Computed values

Compound	Space group	Theory	Result
tetragonal ordered CuBr₀.₂Cl₀.₈	I4̄, tetragonal	PBE	density 4.35 g/cm³; energy above competing phases 39 meV/atom; cohesive energy 2.84 eV/atom
NaBe2F5	Cc	r²SCAN	density 2.31 g/cm³; cohesive energy 5.00 eV/atom
tetragonal In₄CoMgCe	P4/mmm, tetragonal	r²SCAN	computed band gap 0.00 eV
rhombohedral Eu₂PBr	R3̄m, rhombohedral	r2SCAN+rVV10	formation energy -1.83 eV per atom